Computed values

Within r²SCAN, an O atom (bonded to 1 Ga and 3 Zn; 3.41 Å from the defect) at interstitial H (charge -1; as a hydroxyl; nearest metals Zn at 2.3 Å, Ga at 2.4 Å, Zn at 2.6 Å, Ga at 2.7 Å and Zn at 2.7 Å) in amorphous InGaZnO<sub>4</sub> (a-InGaZnO<sub>4</sub>) (remark: such values missed their lab check; a learned potential made the glass; the structure isn't a minimum in HSE06; it may ionize in a larger cell; metals trap two of the electrons, and in HSE06 such forms are almost never as stable as charge +1; includes a lasting rearrangement of the glass) is found to have a C_Q(¹⁷O) of 2.87 MHz and an asymmetry parameter η of the electric field gradient tensor of 0.27.